## In3Al2GaP3As3 [Cm], -3% uniaxial strain along [001], other dimensions held
PBE results
me*: 0.07 m₀

## ordered Cd0.5Zn0.5Te [R3m, No. 160]
PBEsol results
me*: 0.07 m₀

## SiGe2N4 [P21/m, No. 11], under +3% shear between [001] and [010]
PBE results
me*: 0.33 m₀

## ordered Cd0.2Zn0.8Se [R3m, No. 160], -1.5% equibiaxial strain in (0001), other strain components zero
WC results
me*: 0.10 m₀

## PbSrHf2O6 (lead strontium hafnium oxide) [I-42m, No. 121]
r2SCAN results
remark: doubtful
me*: 0.47 m₀

## wurtzite MgO [P63mc]
PBE results
me*: 0.34 m₀

## CsAlSe2 (cesium aluminum selenide) [Fd-3m, No. 227]
PBEsol results
me*: 0.18 m₀

## Zn3P2O8 [C2/c], +1.2% uniaxial strain along [001]
PBE results
me*: 0.44 m₀

## YScGa2O6 (yttrium scandium gallium oxide) [P21/c, No. 14]
GLLB-SC results
me*: 0.45 m₀

## PbCdTe2 [P3m1], at 1.5 GPa
mBJ results
me*: 0.36 m₀

## ordered Hf0.5Zr0.5O2 [Pc, No. 7], under biaxial strain of -3% in the (001) plane
PBEsol results
remark: doubtful
me*: 1.96 m₀

## Ga5AlN6 (gallium aluminum nitride) [P31m, No. 157], [11-20] axis strained uniaxially by -1%
LDA results
me*: 0.19 m₀

## MnS (manganese sulfide) [I-4m2, No. 119]
LDA results
remark: doubtful: the gap is so narrow that the bands may be inverted
me*: 1.95 m₀

## ilmenite-type MgSnO3
WC results
me*: 0.27 m₀

## HfZrSi2O8 [Amm2, No. 38], at p = 1.5 GPa
PBE+D3(BJ) results
me*: 0.38 m₀

## CsMgBiH6 (cesium magnesium bismuth hydride) [P3m1, No. 156]
r2SCAN results
me*: 0.88 m₀

## CaCO3 [Pnma, No. 62]
PBE+D3(BJ) results
me*: 1.40 m₀

## WMoS2Se2 [P3m1, No. 156], under biaxial strain of +1% in the (0001) plane
PBE+D3(BJ) results
remark: doubtful: the k-points may have missed a band edge, or a crossing of bands
me*: 0.56 m₀

## ordered Cs0.5Rb0.5I4 [Pc, No. 7]
revPBE+D3(BJ) results
remark: doubtful
me*: 1.99 m₀

## CuScSSe [Pmm2, No. 25]
PBEsol results
me*: 0.96 m₀

## Ba2GaTaO6 (barium gallium tantalum oxide) [Fm-3m, No. 225]
PBEsol results
remark: doubtful
me*: 1.14 m₀

## B1 MgS
GLLB-SC results
me*: 0.39 m₀

## Mg2GeSiO6 [Cc, No. 9]
PBEsol results
me*: 0.41 m₀

## Zn4SiGe3N8 [P1], +1.2% uniaxial strain along [010]
r²SCAN+D3(BJ) results
me*: 0.24 m₀